formula & method & remark & result \\
\hline
silica(100) (P4₁2₁2)/Ca₃BiN(110) heterojunction & r2SCAN+rVV10 with HSE06 band edges & - & valence band step from Ca₃BiN to SiO₂ -4.94 eV; conduction band step from Ca₃BiN to SiO₂ 1.91 eV \\
thorium mononitride (100) on an orthorhombic cesium lead bromide (010) substrate & r2SCAN+rVV10 & - & smallest cross-interface atomic separation 3.05 Å; dipole-induced potential shift at the interface -2.69 eV \\
Y₂BiO₂(101) on an indium nitride (101̄0) substrate & r2SCAN+rVV10 & this method failed a lab check: work of separation & work of separation 1.49 J/m2 \\
silicon carbide (100) (F4̄3m)/InGaAs₂(100) [zincblende (110)] heterojunction & r2SCAN+rVV10 with HSE06 band edges & - & valence band step from InGaAs₂ to SiC -1.35 eV; conduction band step from InGaAs₂ to SiC 0.31 eV \\
titanium digermanide/zinc sulfide (110) contact & r2SCAN with HSE06 band edges & this method failed a lab check: a barrier's change between two contacts on one III–V crystal; this method failed a lab check: a barrier's change between two nitrides or other such compounds on Si or Ge & n-type SBH 1.31 eV; p-type SBH 2.05 eV \\
Fm-3m Al(110) on P21/c Pb2O3(100) & r2SCAN+rVV10 & - & smallest cross-interface atomic separation 1.75 Å; dipole-induced potential shift at the interface -0.04 eV \\
F-43m VFeSb(110) on Cm AlGa3N4(010) [wurtzite (11-20)] & r2SCAN+rVV10 with HSE06 band edges & - & valence band step from AlGa₃N₄ to VFeSb 1.61 eV; conduction band step from AlGa₃N₄ to VFeSb -0.68 eV \\
P-3m1 TiTe2(0001) on Pmmn Cu3Sn(001) & r2SCAN+rVV10 & - & work of separation 0.57 J/m2; smallest cross-interface atomic separation 2.73 Å; contact potential 0.50 eV \\